RPBE//rev-vdW-DF2 predicts that the reaction MoCl2* → MoCl* + Cl* on Mo(110) precovered with 5.3 C per nm² (1.12 nm² cell) (remark: this method puts whole depositions too far uphill; the surface itself rearranges; the layer rearranges into a higher form than its reference, and a lower one may exist; the layer has a lower arrangement that the search missed) has a reaction energy relative to isolated adsorbed species, without coadsorbate interactions of -1.05 eV.

rev-vdW-DF2 predicts that the reaction RuO(dmbd)* → RuO* + dmbd* on Ru(10-11) (dmbd: 2,3-dimethylbutadiene) (remark: this method puts whole depositions too far uphill) has a reaction energy relative to isolated adsorbed species, without coadsorbate interactions of -0.17 eV.